DFT results

HSEsol gives the (100) facet of Hf2 N4 Nb1 Zr1 in I-4m2 (11.2 Å film) a DOS near EF (about ±0.2 eV) of 0.288 states/eV per atom.
r²SCAN gives a (010)-oriented film of Ga2 P1 Sb1 (about 7 Å thick ({11-20} on the underlying hexagonal axes), with Al for the outermost Ga) (remark: doubtful) a DOS near EF (about ±0.2 eV) of 0.418 states/eV per atom.